Task: estimate the r2SCAN with a full core hole result for an O atom (of a hydroxyl; neighbours Ga at 1.89 Å (which has 4 O), Ga at 1.92 Å (4 O); H at 0.972 Å; 0.97 Å from the defect) at interstitial H (charge +1; as a hydroxyl; nearest metals Ga at 2.4 Å, Ga at 2.5 Å, Ga at 2.9 Å, Ga at 3.1 Å and Zn at 3.3 Å) in non-crystalline Ga-Zn oxide of metal composition Ga:Zn = 5:1 (remark: such values missed their lab check; a learned potential made the glass).
Answer: O K-edge XANES onset shift (same atom, with defect minus without) 1.95 eV and O K-edge XAS spectral centroid relative to that of the same atom in the absence of the defect 0.94 eV

Task: estimate the rev-vdW-DF2 + harmonic transition-state theory result for O penetration into Ti(0001) (O coverage 1.9 × 10¹⁴ cm⁻², on-surface → subsurface (to 2.15 Å depth), lowest-energy site for each) (remark: this method missed its lab check; magnetic, but relaxed without spin).
Answer: log₁₀ rate constant (s⁻¹) at 200 °C -4.1, log₁₀ rate constant (s⁻¹) at 300 °C -1.1 and log₁₀ rate constant (s⁻¹) at 400 °C 1.0

Q: What does LDA on PBEsol geometries give for the amorphous phase of Ti₄₈Si₁₂C₄₀ (melt-quench model) (remark: some light atoms bonded to each other; a learned potential made the glass)?
A: The density of states at the Fermi level is 0.48 states/(eV atom).

Q: What does RPBE-D3//r2SCAN+rVV10 give for SiMe3Cl adsorbed on bare rutile GeO2(110) (undissociated, 0.93 molecules/nm²) (remark: not checked against measurements; depends on the slab's thickness; at best metastable, as a reacted form is lower in r2SCAN+rVV10)?
A: The adsorption energy (negative if bound) is -0.74 eV.

Task: estimate the HSE06 hybrid DFT result for the S_N–Sc_Al pair in wurtzite aluminium nitride (charge 0, spin 1/2, about Cs symmetry, nucleus: S with 3 Al at 2.19 Å and 1 Sc at 2.39 Å, part of the defect, 2.39 Å from the atom with the most spin).
Answer: e²Qq/h of ³³S 4.81 MHz, η_Q 0.05, integrated spin magnetization in the atom's Voronoi volume 0.075 electrons, net s-electron spin within the atom's projector augmented-wave sphere -0.002 electrons, p-orbital spin population in the atom's PAW sphere -0.011 electrons and atomic d spin population ρ_d (PAW sphere) 0.024 electrons

Q: What does G0W0@ωB97X-D3(BJ)//ωB97X-D3(BJ) give for gaseous Co(CO)2(NO)(py) (name: dicarbonyl(nitrosyl)(pyridine)cobalt) (remark: not checked against measurements; spin-contaminated)?
A: The E_B of occupied level 1 (numbered from the HOMO, degenerate levels grouped) is 7.2 eV, the E_B of occupied level 2 (numbered from the HOMO, degenerate levels grouped) is 7.4 eV, the E_B of occupied level 3 (numbered from the HOMO, degenerate levels grouped) is 8.0 eV, the E_B of occupied level 4 (numbered from the HOMO, degenerate levels grouped) is 8.3 eV, the E_B of occupied level 5 (numbered from the HOMO, degenerate levels grouped) is 9.1 eV and the E_B of occupied level 6 (numbered from the HOMO, degenerate levels grouped) is 10.4 eV.

Task: estimate the r2SCAN with a full core hole result for an O atom (neighbours Ga at 1.81 Å (which has 4 O), Zn at 2.06 Å (5 O), In at 2.23 Å (6 O), In at 2.31 Å (6 O); 2.72 Å from the defect) at an O vacancy (charge +2; the missing O was bonded to 1 In, 2 Ga and 1 Zn; nearest metals Zn at 2.4 Å, Ga at 2.5 Å, In at 2.8 Å, Ga at 2.9 Å and Ga at 3.5 Å) in In-Ga-Zn oxide (amorphous, 3:2:1 metal atomic ratio) (broadening width 1 eV, energies corrected to reproduce the experimental peak in ZnO) (remark: not checked against measurements; a learned potential made the glass).
Answer: σ_peak (O K-edge absorption, 1st of 3 peaks) 1.15 Mb, O K-edge XAS peak cross-section (peak 2 of 3) 0.85 Mb and O K-edge XAS peak height (absolute cross section, 3rd of 3 peaks) 0.58 Mb

Q: What does PBE0-D3(BJ)/SMD//B3LYP-D4 give for wet-chemical oxidation of the Ge-Ge bond in the germanium model cluster Ge(OH)₃-GeH₃ by aqueous peracetic acid containing HF (stepwise oxidation mechanism, with 3 additional explicit waters, etchant as a preformed complex at 1 M) (remark: this method missed its lab check; the change with temperature is unreliable; ωB97M-V's barriers for Ge and SiGe are far above those from measured etch rates)?
A: The log10 of the per-bond transition state theory rate in s⁻¹ at 80 °C with 1 M preformed etchant complex is -1.8.

Task: estimate the r2SCAN+rVV10 result for the reaction O-H* + WF6 → O-WF5* + HF (first ligand exchange) on (0001) face of 4H-SiC with one OH bound to each top Si atom (lateral cell area of 0.98 nm²) (remark: on the hexagonally stacked one of this polytype's two terraces; that state lies past the path's highest saddle).
Answer: zero-point vibrational energy (ZPVE) correction to the adsorption energy of the reactant before it reacts 0.03 eV

Task: estimate the r2SCAN-D4/SMD//B3LYP-D4 result for the reaction of the NH₂O⁻ anion with SiH₂(OH)–GeH₃ (model compound for SiGe) that cleaves the Si–Ge linkage in water (associative attack at 1 molar etchant, with 3 more water molecules included explicitly) (remark: this method missed its lab check).
Answer: Gibbs energy change ΔG for forming the prereaction complex from the separated reactants at 25 °C -19.1 kJ/mol, Gibbs free energy of the first transition state (Si-O bond formation and H transfer) relative to the separated reactants at 25 °C 11.8 kJ/mol, Gibbs free energy at 25 °C of adduct intermediate Int1 referenced to the infinitely separated reactants -12.0 kJ/mol, free energy of the second transition state (Si–Ge bond breaking) relative to the isolated reactants at 25 °C -4.8 kJ/mol, G_rel of intermediate 2 after bond scission and attachment of a new group to the center (25 °C, reference: separated reactants) -27.4 kJ/mol and ΔG(separated reactants → H-transfer TS3) at 25 °C -23.6 kJ/mol

Task: estimate the DD-PBE0 on HSE06 geometries result for the La_Hf–Y_Zr pair in hafnium zirconate (space group Pc) (polar orthorhombic phase, Hf and Zr in alternate (001) planes, charge -1, spin 1/2, about C1 symmetry, nucleus: Hf with 7 O at 2.07 to 2.20 Å, 2.13 Å from the atom with the most spin) (remark: this charge is never the stable one; the defect's images may have set the spin's place; the isotropic part lacks core polarization).
Answer: isotropic component of the ¹⁷⁷Hf hyperfine tensor -15.0 MHz and axial part (A∥ − A_iso)/2 of the ¹⁷⁷Hf hyperfine tensor -0.46 MHz

Task: estimate the RPBE on r2SCAN geometries result for Sn diffusing by the vacancy mechanism in titanium diboride (space group P6/mmm) (at a Ti lattice site with a paired Ti vacancy, rich limits bounded by the pure elements or by spontaneously forming vacancies, no competing compounds included) (remark: the same calculation in r2SCAN missed its lab check; may not be converged with the cell's size; an upper bound; diffusion in real samples may be far faster).
Answer: activation energy for diffusion including vacancy formation in the titanium-rich limit 9.84 eV and activation energy for diffusion including vacancy formation in the boron-rich limit 6.73 eV

Task: estimate the r2SCAN ΔSCF on r2SCAN+rVV10 geometries result for a surface Al atom (bonded to 9 Al, and to B of the adsorbate; level with the adsorbate-free surface's top heavy atom; one of 2 alike) beside the adsorbed product of the step BH3 → BH2* + H* on pristine aluminum (111) substrate (surface concentration Γ = 0.91 nm⁻²) (remark: its lab check passed, but had no case like this; the product may have lower forms).
Answer: Al 2p3/2 binding energy (referenced to the Fermi level, calibrated to one measured line) 72.86 eV, XPS chemical shift of Al 2p3/2 from the substrate component 0.21 eV, Al 2p3/2 CLS in the initial-state approximation, relative to the substrate peak 0.18 eV and final-state relaxation term in BE(Al 2p3/2) − BE(substrate Al 2p3/2) 0.03 eV

Q: What does transition-state theory on RPBE give for a single Sn adatom at a close-packed step of Ni(100) (remark: the same calculation in r2SCAN+rVV10 missed its lab check on barriers)?
A: The hopping rate per path along the step edge, at its foot, at 25 °C is 5.1e+07 s⁻¹, the hopping rate per path along the step edge, at its foot, at 100 °C is 4.3e+08 s⁻¹, the hopping rate per path along the step edge, at its foot, at 250 °C is 4.8e+09 s⁻¹ and the hopping rate per path along the step edge, at its foot, at 400 °C is 1.9e+10 s⁻¹.

Q: What does HSE06 on r2SCAN+rVV10 geometries give for monolayer CuSbP₂S₆ in the CuInP₂S₆ structure (relaxed from a polar start, dipole up) (remark: not checked against measurements; another form is lower than the polar one)?
A: The VBM energy at 0.53 of the Γ→M path referenced to the vacuum level above is -6.143 eV and the K-valley conduction band edge E_c relative to the vacuum level on the upper side is -3.633 eV.

Task: estimate the PBEsol ΔSCF on r2SCAN+rVV10 geometries result for a Si atom (in C4H12NSi; bonded to 2 H and N, and to O of the surface) of the adsorbed product of the step SiH2(NEt2)2 → SiH2(NEt2)* + NEt2* on bare, unpassivated (-111) surface of the monoclinic polymorph of HfO₂ (surface concentration Γ = 0.76 nm⁻²) (remark: its lab check passed, but had no case like this; the product may have lower forms).
Answer: Si 2p3/2 BE (vs. E_vac of the adsorbate-free surface, one-point calibration to experiment) 106.76 eV

Task: estimate the r2SCAN meta-GGA result for an In atom (bonded to 6 O; 2.64 Å from the defect) at interstitial H (charge +1; as a hydroxyl; nearest metals Zn at 2.5 Å, In at 2.6 Å, In at 2.6 Å, In at 3.3 Å and Zn at 3.4 Å) in amorphous In-Ga-Zn oxide (In:Ga:Zn = 4:1:1) (remark: not checked against measurements; a learned potential made the glass; without the cell's charged background, about 0.2 eV higher per unit of positive charge; with the core hole its sign may differ).
Answer: initial-state In 1s core-level shift (CLS) from the mean In binding energy in the defect-free film -0.46 eV and initial-state In 1s core-level shift (CLS) from the same atom's binding energy in the pristine structure 0.05 eV

Q: What does transition-state theory on rev-vdW-DF2 with r2SCAN+rVV10's prefactor give for a single Zn adatom on one-layer WSe₂ (remark: the same calculation in r2SCAN+rVV10 missed its lab check on barriers; only a scale, as the barrier is under 3 kT)?
A: The hopping rate per path in the easiest direction at 25 °C is 3.5e+11 s⁻¹, the hopping rate per path in the easiest direction at 100 °C is 3.9e+11 s⁻¹, the hopping rate per path in the easiest direction at 250 °C is 4.4e+11 s⁻¹ and the hopping rate per path in the easiest direction at 400 °C is 4.7e+11 s⁻¹.

Q: What does r2SCAN+rVV10 give for polar orthorhombic (Pca21) Hf0.5Zr0.5O2 with Gd on 12.5% of the cation sites and F on 6.25% of the anion sites (stress-free, one quasi-random Hf14Zr14Gd4O60F4 cell, uniform polarization reversal with oxygen crossing the cation planes, through Pbcm) (remark: not checked against measurements)?
A: The polarization switching barrier is 135.9 meV per formula unit, the energy of the polarization-reversed state with respect to the starting state, for a fixed dopant arrangement is 1.8 meV per formula unit and the switched charge density along c divided by two (P_s) is 64.0 μC/cm2.

Q: What does r2SCAN meta-GGA give for an O atom (neighbours Ga at 1.87 Å (which has 4 O), Zn at 1.96 Å (4 O), Zn at 2.02 Å (3 O), Zn at 2.26 Å (4 O); 2.62 Å from the defect) at an O vacancy (charge 0; the missing O was bonded to 1 Ga and 2 Zn; nearest metals Ga at 1.5 Å, Zn at 1.5 Å, Zn at 1.8 Å, Ga at 3.1 Å and Zn at 3.2 Å) in amorphous Ga-Zn oxide (Ga:Zn = 1:5) (remark: not checked against measurements; a learned potential made the glass; with the core hole its sign may differ)?
A: The initial-state O 1s core-level shift (CLS) from the mean O binding energy in the defect-free film is 0.21 eV and the initial-state O 1s core-level shift (CLS) from the same atom's binding energy in the pristine structure is 0.21 eV.

Q: What does r2SCAN meta-GGA give for Cr diffusing by the vacancy mechanism in wolfram (space group Pm-3n) (replacing tungsten, with a tungsten-site vacancy as its partner) (remark: not checked against measurements)?
A: The activation energy for migration in the [100] direction is 2.86 eV, the upper-bound activation energy for migration in three dimensions is 2.91 eV, the maximum saddle-point energy of the dopant-moving jumps, with the lowest dopant–vacancy pair as zero is 2.57 eV and the solute–vacancy binding enthalpy at 0 K (positive when the pair is bound) is 0.01 eV.

Task: estimate the B2GP-PLYP-D3(BJ)//ωB97X-D3(BJ) result for the gas-phase dissociative ionization e⁻ + CoH(iPr-amd) → Co(iPr-amd)⁺ + H + 2 e⁻ (iPr-amd: N,N'-diisopropylacetamidinato) (remark: not checked against measurements).
Answer: reaction threshold energy from thermochemistry at 0 K 8.87 eV

Task: estimate the r2SCAN+rVV10 result for the reaction NH2N(CH3)2(g) → NH2* + N(CH3)2* (dissociative adsorption; NH2 goes to the N rest atom and N(CH3)2 to the Ga adatom) at an adatom and the nearest rest atom (bare Ga and bare N) on clean GaN(000-1)-(2×2) surface with Ga adatoms (lateral cell area of 1.05 nm²) (remark: not checked against measurements).
Answer: E_ads of the unreacted molecule (negative = bound) -2.12 eV and energy of reaction, from isolated reactants to product -2.61 eV

Task: estimate the binary-encounter-Bethe (BEB) theory on G0W0 levels//ωB97X-D3(BJ) result for gaseous SeHMe (name: hydrido(methyl)selenium) (remark: not checked against measurements).
Answer: Maxwellian electron-impact ionization rate coefficient at T_e = 2 eV 4e-16 m³/s, Maxwellian electron-impact ionization rate coefficient at T_e = 3 eV 2.7e-15 m³/s, Maxwellian electron-impact ionization rate coefficient at T_e = 5 eV 1.5e-14 m³/s and Maxwellian electron-impact ionization rate coefficient at T_e = 10 eV 6.7e-14 m³/s

Task: estimate the r2SCAN+rVV10//rev-vdW-DF2 result for the reaction SiCl4* → SiCl3* + Cl* on Ni-terminated δ-Ni2Si(100) (axes b < a < c) precovered with 15.3 Si per nm² (1.05 nm² cell) (remark: the same calculation in rev-vdW-DF2 missed its lab check on clean surfaces' barriers).
Answer: activation energy from the adsorbed reactant 0.83 eV, reverse reaction barrier with respect to separately adsorbed products 1.60 eV and E_TS relative to the gas-phase reactant 0.36 eV

Task: estimate the LAK on r2SCAN geometries result for an In atom (bonded to 6 O; 3.29 Å from the defect) at interstitial H (charge -1; as a hydroxyl; nearest metals In at 2.4 Å, In at 2.7 Å, In at 2.7 Å, In at 3.0 Å and Ga at 3.2 Å) in In-Ga-Zn oxide (amorphous, 3:1:1 metal atomic ratio) (remark: such values missed their lab check, which had only other elements; a learned potential made the glass; the structure isn't a minimum in HSE06; it may ionize in a larger cell; metals trap two of the electrons, and in HSE06 such forms are almost never as stable as charge +1).
Answer: ¹¹⁵In C_Q -263 MHz

Task: estimate the r2SCAN+rVV10 result for the reaction N-H* + Mn(iPr-amd)2 → N-Mn(iPr-amd)* + HiPr-amd (first ligand exchange; iPr-amd = N,N'-diisopropylacetamidinato) on β-Si₃N₄(0001) substrate with reactive-site densities of 6.0 NH₂/nm² and 6.0 NH/nm² (lateral cell area of 1.50 nm²).
Answer: transition-state interatomic distance of the H–N bond made in the reaction 1.27 Å, transition-state interatomic distance of the Mn–N bond made in the reaction 2.30 Å, transition-state interatomic distance of the N–H bond broken in the reaction 1.34 Å, TS bond length of the shorter of the two Mn–N bonds that are cleaved 2.13 Å, transition-state interatomic distance of the Mn–N bond broken in the reaction, larger of two values 3.11 Å and lower limit of the transition-state imaginary frequency 1083 1/cm

Q: What does LAK on r2SCAN geometries give for an O atom (bonded to 2 Ga and 1 Zn; 3.69 Å from the defect) at an O vacancy holding one H (charge +1; as H on metal; the missing O was bonded to 1 Ga and 3 Zn; nearest metals Ga at 1.7 Å, Zn at 2.0 Å, Zn at 2.1 Å, Zn at 2.6 Å and Zn at 3.4 Å) in In-Ga-Zn oxide (amorphous, 1:3:6 metal atomic ratio) (remark: such values missed their lab check; a learned potential made the glass)?
A: The NQCC C_Q for ¹⁷O is 5.71 MHz.

Task: estimate the r2SCAN+rVV10//rev-vdW-DF2 result for the reaction SiH₃CH₃* → CH₃* + SiH₃* on Si-terminated MnP-type RhSi(011) (b < a < c) with 12.6 Si per nm² preadsorbed (lateral cell area: 1.58 nm²) (remark: the same calculation in rev-vdW-DF2 missed its lab check on clean surfaces' barriers; the search may have missed a lower arrangement of the layer).
Answer: activation energy from the adsorbed reactant 1.66 eV, reverse reaction barrier with respect to separately adsorbed products 2.64 eV and E_TS relative to the gas-phase reactant 1.32 eV

Task: estimate the rev-vdW-DF2 on r2SCAN+rVV10 geometries result for the reaction Mg-O + NH3 → Mg-NH2 + H-O of one molecule with one Mg-O bond in CaMgSi₂O₆ glass (lowest identified by screening such bonds) (remark: the same calculation in r2SCAN+rVV10 missed its lab check on reaction energies; a learned potential made the glass; the search is unsure in glasses with a metal; the attacked bond doesn't fully break).
Answer: Δ_rE relative to the infinitely separated molecule and glass, negative if exoergic 0.38 eV

Task: estimate the HSE06 on r2SCAN geometries result for an O atom (bonded to 2 Ga and 1 Zn; 3.16 Å from the defect) at interstitial H (charge -1; as a hydroxyl; nearest metals Zn at 2.4 Å, Zn at 2.5 Å, Ga at 2.6 Å, Ga at 2.8 Å and Zn at 3.0 Å) in non-crystalline Ga-Zn oxide of metal composition Ga:Zn = 1:1 (remark: such values missed their lab check; a learned potential made the glass; metals trap two of the electrons; includes a lasting rearrangement of the glass).
Answer: NQCC C_Q for ¹⁷O 5.03 MHz

Task: estimate the DD-r2SCAN result for O_Sb in zinc blende gallium(III) antimonide (space group F-43m) (N↑ − N↓ equivalent to 1 μB at q = 0 and 0 μB at q = -1, higher-lying local minimum at q = -1) (remark: one charge is never the lowest (negative U); such values missed their lab check).
Answer: vertical electron photoionization energy of the defect in charge state -1 0.50 eV and E_em^vert (h⁺ capture, initial q = -1) 0.20 eV